Relaxed structures from a DFT study of interstitial Ta at the perfect screw dislocation in Si (Fd-3m)

They can include metastable forms and reference structures, such as a clean host or a free molecule. Learned potentials proposed many of the starting structures, and made any amorphous part.

The defect in the dipole's cell (Si576Ta, charge -1), relaxed in r2SCAN:
577
Lattice="20.3435 -18.8596 1.9249 19.8426 18.8596 -1.9245 0 0 15.3992" pbc="T T T"
Si 28.89 9.825 -0.936
Si 13.284 8.959 -0.721
Si 26.656 9.08 -0.718
Si 13.28 6.604 -0.644
Si 15.508 9.756 -0.576
Si 15.507 12.11 -0.557
Si 24.411 13.013 -0.569
Si 17.768 5.868 -0.47
Si 24.442 5.926 -0.518
Si 19.985 6.678 -0.451
Si 19.976 9.034 -0.501
Si 22.196 9.843 -0.532
Si 22.19 12.201 -0.486
Si 17.723 12.92 -0.464
Si 17.797 3.515 -0.324
Si 17.701 15.275 -0.335
Si 19.908 16.099 -0.298
Si 13.573 -0.454 0.048
Si 15.74 0.359 -0.031
Si 39.003 0.365 0.037
Si 19.83 18.45 -0.035
Si 26.825 -0.323 0.08
Si 5.588 0.441 0.086
Si 29.017 0.524 0.226
Si 24.681 -3.49 0.375
Si 13.509 -2.811 0.361
Si 5.48 2.784 0.361
Si 34.47 3.425 0.442
Si 26.907 -2.671 0.51
Si 11.322 -3.697 0.649
Si 32.247 2.57 0.632
Si 7.714 3.506 0.605
Si 11.309 -6.015 0.728
Si 7.709 5.88 0.695
Si 29.135 -6.701 0.801
Si 30.013 6.68 0.876
Si 9.925 9.013 0.945
Si 30.019 9.038 0.939
Si 9.925 6.65 1.034
Si 9.055 -6.677 1.055
Si 31.378 -6.022 1.068
Si 31.375 -3.699 1.088
Si 27.758 3.654 1.231
Si 27.77 5.984 1.184
Si 12.16 9.761 1.16
Si 25.546 9.857 1.25
Si 12.205 2.675 1.343
Si 14.412 5.837 1.327
Si 25.545 12.22 1.306
Si 33.612 -2.993 1.352
Si 6.762 -2.66 1.384
Si 16.636 6.636 1.427
Si 23.328 6.707 1.416
Si 16.63 8.991 1.369
Si 23.321 9.064 1.377
Si 18.85 9.799 1.421
Si 14.378 12.901 1.352
Si 4.543 -3.484 1.502
Si 25.573 2.789 1.548
Si 14.428 3.48 1.482
Si 21.109 5.9 1.482
Si 18.841 12.154 1.458
Si 21.057 12.965 1.459
Si 10.286 -0.547 1.606
Si 18.924 2.73 1.635
Si 21.135 3.543 1.619
Si 21.028 15.319 1.597
Si 33.324 -0.742 1.818
Si 23.388 -0.382 1.929
Si 2.18 0.414 1.913
Si 12.407 0.353 1.882
Si 18.997 0.38 1.904
Si 25.568 0.434 1.883
Si 16.79 -0.435 1.952
Si 6.672 -0.337 2.031
Si 35.529 0.281 1.962
Si 19.127 -16.139 2.209
Si 21.344 -15.316 2.216
Si 21.302 -3.542 2.203
Si 16.842 -2.787 2.183
Si 23.519 -2.73 2.243
Ta 30.829 -0.059 2.197
Si 21.341 -12.958 2.341
Si 19.096 -6.707 2.337
Si 21.317 -5.899 2.341
Si 14.627 -3.588 2.291
Si 35.579 2.657 2.324
Si 4.354 3.576 2.286
Si 16.86 -12.241 2.392
Si 23.562 -12.149 2.407
Si 16.87 -9.876 2.435
Si 23.575 -9.787 2.434
Si 19.094 -9.067 2.384
Si 14.637 -5.942 2.424
Si 14.632 -13.055 2.498
Si 25.823 -6.609 2.491
Si 28.143 -3.422 2.492
Si 10.156 -2.769 2.516
Si 12.413 -9.084 2.638
Si 25.797 -8.971 2.56
Si 12.42 -6.737 2.639
Si 28.059 -5.809 2.66
Si 8.811 2.866 2.651
Si 31.106 3.499 2.663
Si 31.128 5.867 2.741
Si 30.374 -2.535 2.835
Si 8.708 0.562 2.932
Si 28.894 9.837 2.919
Si 7.936 -5.861 3.046
Si 11.059 5.846 3.027
Si 32.502 -6.747 3.051
Si 28.839 2.899 3.139
Si 13.281 8.987 3.127
Si 7.947 -3.492 3.16
Si 11.061 3.481 3.174
Si 13.286 6.627 3.209
Si 26.667 6.718 3.166
Si 26.664 9.076 3.15
Si 28.655 0.601 3.343
Si 24.445 5.931 3.34
Si 19.974 9.028 3.346
Si 15.506 9.774 3.272
Si 22.195 9.837 3.314
Si 15.499 12.131 3.29
Si 24.409 13.002 3.268
Si 34.706 -3.602 3.369
Si 17.762 5.861 3.376
Si 19.981 6.671 3.394
Si 22.188 12.195 3.359
Si 17.717 12.934 3.386
Si 36.916 -2.799 3.524
Si 3.393 -2.717 3.482
Si 15.569 2.692 3.465
Si 17.787 3.505 3.52
Si 24.463 3.576 3.47
Si 17.692 15.291 3.514
Si 22.254 2.764 3.567
Si 19.902 16.104 3.553
Si 3.235 -0.378 3.823
Si 36.828 -0.447 3.791
Si 15.613 0.351 3.826
Si 22.309 0.413 3.832
Si 39.044 0.376 3.838
Si 19.818 18.454 3.826
Si 13.386 -0.461 3.929
Si 20.118 -0.407 3.854
Si 26.647 -0.387 3.87
Si 5.401 0.438 3.9
Si 32.457 0.704 4
Si 22.485 -16.095 4.109
Si 17.965 -3.572 4.122
Si 20.179 -2.759 4.096
Si 17.974 -15.382 4.167
Si 24.674 -3.504 4.221
Si 13.496 -2.804 4.209
Si 5.469 2.797 4.21
Si 17.985 -13.012 4.294
Si 24.688 -12.929 4.332
Si 20.21 -12.197 4.273
Si 20.218 -9.835 4.31
Si 22.443 -9.027 4.344
Si 15.761 -6.725 4.336
Si 22.447 -6.668 4.289
Si 17.981 -5.926 4.255
Si 26.915 -2.716 4.322
Si 34.527 3.583 4.308
Si 15.757 -9.082 4.374
Si 24.672 -5.862 4.375
Si 13.525 -12.237 4.465
Si 26.912 -12.142 4.496
Si 13.535 -9.884 4.517
Si 26.921 -9.783 4.501
Si 11.262 -3.522 4.463
Si 7.656 3.688 4.489
Si 29.162 -6.652 4.642
Si 11.269 -5.896 4.564
Si 32.287 2.933 4.568
Si 7.672 6.008 4.557
Si 29.15 -9.018 4.734
Si 30.356 -0.085 4.711
Si 30.011 6.676 4.739
Si 9.933 9.037 4.787
Si 30.016 9.034 4.792
Si 9.052 -6.661 4.913
Si 31.388 -5.89 4.912
Si 31.37 -3.522 4.857
Si 9.925 6.676 4.874
Si 12.158 9.807 5.003
Si 27.786 5.927 5.073
Si 25.534 9.876 5.095
Si 6.771 -2.693 5.203
Si 12.215 2.645 5.219
Si 27.784 3.567 5.176
Si 14.413 5.823 5.172
Si 16.63 8.991 5.211
Si 23.317 9.067 5.226
Si 25.533 12.229 5.157
Si 14.375 12.945 5.19
Si 4.55 -3.501 5.339
Si 33.572 -2.742 5.27
Si 14.437 3.462 5.335
Si 21.104 5.901 5.33
Si 16.636 6.632 5.275
Si 23.32 6.71 5.265
Si 18.852 9.8 5.267
Si 18.844 12.158 5.302
Si 21.064 12.97 5.306
Si 25.571 2.792 5.411
Si 21.037 15.327 5.441
Si 8.688 0.532 5.453
Si 18.915 2.728 5.479
Si 21.125 3.546 5.466
Si 6.567 -0.37 5.735
Si 33.629 -0.385 5.683
Si 18.98 0.377 5.728
Si 16.789 -0.44 5.753
Si 23.413 -0.374 5.802
Si 2.183 0.413 5.805
Si 25.605 0.448 5.761
Si 35.812 0.382 5.784
Si 12.304 0.322 5.876
Si 19.146 -16.133 6.04
Si 16.836 -2.789 6.022
Si 21.361 -15.32 6.053
Si 14.623 -3.593 6.135
Si 21.311 -3.531 6.052
Si 23.531 -2.72 6.094
Si 35.67 2.725 6.136
Si 4.351 3.571 6.14
Si 21.348 -12.963 6.184
Si 16.901 -12.175 6.242
Si 19.113 -9.038 6.235
Si 19.107 -6.686 6.189
Si 21.327 -5.885 6.192
Si 23.569 -12.158 6.255
Si 16.894 -9.828 6.285
Si 23.57 -9.801 6.282
Si 25.799 -6.653 6.34
Si 14.637 -5.947 6.265
Si 14.684 -12.943 6.358
Si 25.798 -9.016 6.406
Si 12.412 -6.725 6.442
Si 28.022 -3.502 6.38
Si 8.819 2.756 6.356
Si 12.407 -9.081 6.463
Si 28.028 -5.868 6.513
Si 10.167 -2.88 6.509
Si 31.1 3.595 6.563
Si 31.125 5.937 6.637
Si 30.282 -2.883 6.83
Si 10.268 -0.574 6.782
Si 28.889 9.832 6.771
Si 32.495 -6.686 6.893
Si 7.919 -5.856 6.904
Si 11.042 5.847 6.864
Si 7.917 -3.492 7.037
Si 30.437 -0.568 6.993
Si 11.029 3.478 6.993
Si 13.279 6.615 7.04
Si 26.642 6.754 6.993
Si 13.281 8.974 6.952
Si 26.651 9.097 6.988
Si 28.903 2.784 7.097
Si 15.503 9.775 7.109
Si 15.498 12.137 7.121
Si 24.413 13.012 7.127
Si 34.697 -3.549 7.207
Si 17.771 5.862 7.222
Si 24.434 5.935 7.187
Si 19.987 6.676 7.246
Si 19.979 9.033 7.195
Si 22.199 9.843 7.165
Si 22.191 12.202 7.21
Si 17.72 12.932 7.229
Si 3.411 -2.719 7.324
Si 15.588 2.694 7.322
Si 24.448 3.58 7.325
Si 36.917 -2.774 7.377
Si 22.238 2.766 7.415
Si 17.799 3.51 7.373
Si 17.696 15.289 7.356
Si 19.908 16.104 7.398
Si 13.576 -0.454 7.748
Si 3.358 -0.377 7.682
Si 20.067 -0.406 7.7
Si 26.661 -0.372 7.749
Si 36.881 -0.426 7.681
Si 15.744 0.356 7.668
Si 22.26 0.414 7.67
Si 32.494 0.361 7.667
Si 39.066 0.39 7.711
Si 19.84 18.454 7.664
Si 5.585 0.439 7.782
Si 20.17 -2.757 7.943
Si 22.48 -16.094 7.965
Si 18.038 -15.331 8.003
Si 17.957 -3.564 7.97
Si 18.016 -12.976 8.137
Si 20.234 -12.177 8.12
Si 22.447 -6.664 8.14
Si 17.976 -5.918 8.105
Si 24.653 -3.507 8.081
Si 13.511 -2.812 8.061
Si 28.753 0.584 8.08
Si 5.478 2.783 8.059
Si 34.532 3.491 8.126
Si 24.688 -12.933 8.191
Si 20.23 -9.821 8.158
Si 15.76 -9.068 8.227
Si 22.451 -9.02 8.193
Si 15.755 -6.715 8.19
Si 24.67 -5.865 8.224
Si 26.875 -2.702 8.214
Si 13.529 -12.195 8.326
Si 11.323 -3.697 8.349
Si 32.313 2.684 8.282
Si 7.712 3.504 8.303
Si 26.904 -12.133 8.394
Si 13.529 -9.839 8.372
Si 26.912 -9.783 8.38
Si 11.31 -6.014 8.43
Si 7.708 5.877 8.393
Si 29.154 -6.678 8.504
Si 29.149 -9.04 8.59
Si 30.004 6.721 8.611
Si 9.927 9.005 8.642
Si 9.925 6.643 8.731
Si 30.017 9.069 8.661
Si 9.056 -6.672 8.758
Si 31.385 -5.937 8.811
Si 12.169 9.736 8.848
Si 31.39 -3.578 8.853
Si 27.758 6.024 8.899
Si 12.203 2.674 9.039
Si 27.753 3.702 8.972
Si 14.413 5.833 9.012
Si 16.633 8.983 9.045
Si 25.542 9.867 8.956
Si 25.543 12.227 9.009
Si 14.389 12.889 9.047
Si 6.762 -2.663 9.081
Si 16.637 6.63 9.114
Si 23.323 6.712 9.121
Si 23.318 9.069 9.079
Si 18.85 9.798 9.114
Si 18.842 12.155 9.149
Si 4.544 -3.485 9.199
Si 33.602 -2.801 9.168
Si 14.428 3.477 9.174
Si 21.106 5.902 9.185
Si 21.058 12.965 9.155
Si 10.285 -0.548 9.304
Si 18.921 2.73 9.338
Si 25.571 2.799 9.253
Si 21.131 3.546 9.326
Si 21.029 15.32 9.293
Si 33.56 -0.459 9.567
Si 23.342 -0.38 9.636
Si 2.187 0.414 9.614
Si 12.407 0.352 9.581
Si 18.99 0.382 9.62
Si 25.508 0.438 9.587
Si 35.755 0.361 9.637
Si 16.785 -0.433 9.661
Si 6.665 -0.341 9.731
Si 19.158 -16.118 9.894
Si 21.367 -15.305 9.909
Si 21.291 -3.54 9.903
Si 16.844 -2.785 9.885
Si 23.501 -2.726 9.946
Si 21.349 -12.95 10.038
Si 19.098 -6.698 10.037
Si 21.317 -5.894 10.042
Si 14.629 -3.585 9.992
Si 35.663 2.706 9.994
Si 4.353 3.57 9.987
Si 16.888 -12.211 10.089
Si 23.567 -12.15 10.106
Si 16.882 -9.854 10.134
Si 23.57 -9.792 10.134
Si 19.104 -9.054 10.084
Si 14.64 -5.937 10.127
Si 14.664 -13.007 10.193
Si 25.797 -6.633 10.194
Si 28.046 -3.501 10.239
Si 10.156 -2.769 10.216
Si 12.416 -9.073 10.347
Si 25.79 -8.988 10.262
Si 12.422 -6.728 10.344
Si 31.161 3.494 10.322
Si 28.033 -5.869 10.367
Si 8.806 2.862 10.351
Si 31.154 5.861 10.439
Si 28.782 0.589 10.532
Si 8.703 0.558 10.631
Si 28.891 9.85 10.636
Si 32.521 -6.779 10.741
Si 7.935 -5.858 10.75
Si 11.057 5.838 10.725
Si 30.281 -2.811 10.769
Si 28.91 2.891 10.817
Si 13.291 8.953 10.814
Si 7.946 -3.491 10.861
Si 11.057 3.474 10.873
Si 13.29 6.603 10.9
Si 26.66 6.735 10.879
Si 26.66 9.09 10.859
Si 24.442 5.935 11.043
Si 19.97 9.029 11.044
Si 15.518 9.737 10.955
Si 22.191 9.839 11.015
Si 15.522 12.081 10.965
Si 24.406 13.005 10.971
Si 34.724 -3.614 11.082
Si 17.758 5.863 11.073
Si 19.977 6.673 11.095
Si 22.185 12.196 11.059
Si 17.725 12.922 11.082
Si 36.93 -2.798 11.23
Si 3.393 -2.719 11.18
Si 15.566 2.695 11.165
Si 17.783 3.508 11.221
Si 24.465 3.579 11.178
Si 17.707 15.28 11.213
Si 22.256 2.765 11.272
Si 19.909 16.1 11.253
Si 3.226 -0.381 11.532
Si 36.881 -0.448 11.518
Si 26.775 -0.329 11.465
Si 15.609 0.354 11.531
Si 13.383 -0.458 11.632
Si 20.123 -0.403 11.57
Si 32.526 0.348 11.571
Si 5.394 0.433 11.605
Si 22.318 0.416 11.558
Si 39.079 0.377 11.558
Si 19.808 18.447 11.557
Si 30.418 -0.609 11.659
Si 22.485 -16.097 11.811
Si 17.965 -3.569 11.825
Si 20.177 -2.755 11.802
Si 18.034 -15.343 11.858
Si 24.655 -3.489 11.925
Si 13.497 -2.801 11.911
Si 5.462 2.79 11.913
Si 18.01 -12.986 11.992
Si 24.684 -12.937 12.034
Si 20.229 -12.18 11.974
Si 20.226 -9.822 12.011
Si 22.448 -9.019 12.045
Si 15.764 -6.723 12.039
Si 22.448 -6.659 11.99
Si 17.984 -5.924 11.958
Si 26.876 -2.672 12.033
Si 34.52 3.48 11.983
Si 15.763 -9.08 12.077
Si 24.67 -5.853 12.077
Si 32.306 2.668 12.149
Si 13.542 -12.233 12.165
Si 26.908 -12.158 12.197
Si 13.543 -9.88 12.221
Si 26.911 -9.804 12.203
Si 11.263 -3.519 12.165
Si 7.65 3.678 12.191
Si 11.269 -5.891 12.268
Si 7.665 5.995 12.26
Si 29.14 -9.056 12.437
Si 29.147 -6.699 12.354
Si 30.027 6.652 12.434
Si 9.928 9.009 12.493
Si 30.024 9.019 12.492
Si 9.051 -6.651 12.623
Si 31.407 -6.054 12.641
Si 9.919 6.654 12.577
Si 31.414 -3.737 12.661
Si 12.172 9.722 12.706
Si 27.824 3.54 12.848
Si 27.803 5.906 12.754
Si 25.529 9.879 12.802
Si 6.77 -2.692 12.904
Si 12.213 2.645 12.92
Si 14.411 5.823 12.877
Si 16.631 8.985 12.914
Si 23.312 9.068 12.928
Si 25.529 12.232 12.861
Si 14.407 12.824 12.874
Si 4.547 -3.499 13.04
Si 33.6 -2.872 13.014
Si 14.435 3.462 13.038
Si 21.1 5.903 13.031
Si 16.635 6.629 12.977
Si 23.317 6.71 12.968
Si 18.851 9.796 12.969
Si 18.846 12.153 13.004
Si 21.063 12.968 13.008
Si 25.6 2.789 13.102
Si 21.038 15.324 13.145
Si 8.685 0.53 13.153
Si 18.914 2.732 13.181
Si 21.125 3.548 13.168
Si 33.647 -0.524 13.411
Si 6.565 -0.37 13.437
Si 18.982 0.381 13.437
Si 25.748 0.453 13.439
Si 16.79 -0.437 13.458
Si 23.511 -0.365 13.489
Si 35.799 0.336 13.503
Si 2.175 0.408 13.522
Si 12.301 0.323 13.577
Si 19.151 -16.132 13.749
Si 16.835 -2.787 13.726
Si 21.364 -15.32 13.761
Si 14.623 -3.593 13.837
Si 21.311 -3.528 13.757
Si 23.531 -2.713 13.804
Si 4.343 3.565 13.845
Si 21.348 -12.964 13.889
Si 16.883 -12.215 13.943
Si 19.105 -9.051 13.937
Si 19.105 -6.694 13.892
Si 21.327 -5.885 13.895
Si 35.643 2.679 13.851
Si 23.567 -12.161 13.957
Si 16.883 -9.856 13.987
Si 23.566 -9.805 13.984
Si 25.79 -6.664 14.037
Si 14.638 -5.947 13.967
Si 14.661 -13.018 14.053
Si 25.792 -9.025 14.106
Si 12.413 -6.727 14.144
Si 28.012 -3.516 14.062
Si 30.32 -0.625 14.102
Si 8.818 2.752 14.058
Si 12.411 -9.084 14.165
Si 28.012 -5.883 14.21
Si 10.165 -2.878 14.21
Si 31.149 3.466 14.206
Si 31.148 5.841 14.301
Si 30.273 -2.923 14.493
Si 10.266 -0.574 14.484
Si 32.525 -6.804 14.605
Si 7.915 -5.85 14.608
Si 11.041 5.841 14.571
Si 7.915 -3.488 14.74
Si 11.028 3.475 14.697
Si 26.655 6.732 14.682
Si 28.946 2.74 14.754
Si 34.765 -3.708 14.881
Si 3.411 -2.719 15.026
Si 15.585 2.699 15.025
Si 24.46 3.57 15.014
Si 36.927 -2.812 15.078
Si 22.249 2.763 15.108
Si 32.281 0.241 15.229
Si 36.799 -0.468 15.433
Si 3.362 -0.377 15.388
Si 20.103 -0.406 15.391
Si 22.314 0.41 15.353
Si 20.173 -2.757 15.646
Si 22.472 -16.099 15.675
Si 18.015 -15.355 15.712
Si 17.958 -3.566 15.671
Si 18.003 -12.997 15.843
Si 20.223 -12.186 15.822
Si 22.455 -6.66 15.841
Si 17.975 -5.922 15.806
Si 24.681 -12.94 15.894
Si 20.226 -9.828 15.86
Si 15.756 -9.082 15.927
Si 22.449 -9.02 15.894
Si 15.754 -6.725 15.889
Si 24.68 -5.853 15.924
Si 13.527 -12.23 16.018
Si 26.897 -12.143 16.096
Si 13.529 -9.864 16.069
Si 26.903 -9.796 16.08
Si 29.135 -9.056 16.289
